Simulation summary

PET-MAD-S 1.6 (machine-learned potential) gives ordered Mg0.625Cd0.375S (P-42m) a lowest q = 0 optical phonon frequency ν_opt (minus sign if imaginary) of 55.71 cm⁻¹.